{"compound": "gaseous AlH(NH2)2", "system": "name: diamidohydridoaluminium", "method": "G0W0@ωB97X-D3(BJ)//ωB97X-D3(BJ)", "ionization energy of occupied level 1, counted from the highest, degenerate levels grouped [eV]": 9.6}